Compound & Space group & Case & Theory & Remark & Result \\
\hline
AlMnLa$_3$S$_7$ & P6$_3$ & - & DFT-PBEsol & not the ground state & formation enthalpy -1.8 eV/atom \\
monoclinic Pt$_3$Si & - & Au-for-Pt substitution (site 1 of 3), 1 of 24 replaced & HISS & - & D(E) averaged from about 0.4 eV below to about 0.4 eV above E$_F$ 0.192 states/eV per atom \\
Sn$_3$ZrTeS$_7$ & Pm & - & DFT (LDA) & doubtful: it includes the strain energy of another functional's geometry & excess enthalpy over a mechanical mixture of P2/m ZrSn$_3$S$_8$ and P2/m ZrSn$_3$Te$_8$ 5.075 meV per atom \\
Bi3SbS2Se2Te2 & Pm & - & PET-OMat-S (machine-learned potential) & doubtful: it includes the strain energy of another functional's geometry & formation enthalpy -0.3 eV/atom \\